First-principles data

Q: What does binary-encounter-Bethe (BEB) theory on Hartree-Fock orbitals with an ωB97M-V threshold give for gaseous AsH2(vinyl) (name: vinylarsine) (remark: not checked against measurements)?
A: The total electron ionization (EI) cross-section maximum is 9.54 Å² and the position of the maximum in the electron ionisation cross-section is 64 eV.

Task: estimate the binary-encounter-Bethe (BEB) theory on Hartree-Fock orbitals with an ωB97M-V threshold result for gaseous RuOI2 (name: diiodooxoruthenium) (remark: not checked against measurements; Hartree-Fock's electronic state may differ from DFT's; a ground state's spin is unsure).
Answer: total electron ionization (EI) cross-section maximum 15.1 Å² and position of the maximum in the electron ionisation cross-section 64 eV

Task: estimate the binary-encounter-Bethe (BEB) theory on Hartree-Fock orbitals with an ωB97M-V threshold result for gaseous Ca(O2CH) (name: (formato)calcium) (remark: not checked against measurements).
Answer: total electron ionization (EI) cross-section maximum 8.29 Å² and position of the maximum in the electron ionisation cross-section 62 eV

Q: What does binary-encounter-Bethe (BEB) theory on Hartree-Fock orbitals with an ωB97M-V threshold give for gaseous c-Si6H12 (name: cyclohexasilane)?
A: The total electron ionization (EI) cross-section maximum is 24.1 Å².

Task: estimate the binary-encounter-Bethe (BEB) theory on Hartree-Fock orbitals with an ωB97M-V threshold result for gaseous GeH3(NEt2) (name: (diethylamino)germane) (remark: not checked against measurements).
Answer: total electron ionization (EI) cross-section maximum 17.3 Å² and position of the maximum in the electron ionisation cross-section 72 eV

Task: estimate the binary-encounter-Bethe (BEB) theory on Hartree-Fock orbitals with an ωB97M-V threshold result for gaseous Rh(MeCp)(cod) (name: (1,5-cyclooctadiene)(methylcyclopentadienyl)rhodium) (remark: not checked against measurements; Hartree-Fock's electronic state may differ from DFT's).
Answer: total electron ionization (EI) cross-section maximum 38.1 Å² and position of the maximum in the electron ionisation cross-section 75 eV

Q: What does binary-encounter-Bethe (BEB) theory on Hartree-Fock orbitals with an ωB97M-V threshold give for gaseous Sr(allyl) (name: (allyl)strontium) (remark: not checked against measurements)?
A: The total electron ionization (EI) cross-section maximum is 13.4 Å² and the position of the maximum in the electron ionisation cross-section is 50 eV.

Q: What does binary-encounter-Bethe (BEB) theory on Hartree-Fock orbitals with an ωB97M-V threshold give for gaseous AsH2Me (name: methylarsine) (remark: not checked against measurements)?
A: The total electron ionization (EI) cross-section maximum is 7.78 Å² and the position of the maximum in the electron ionisation cross-section is 63 eV.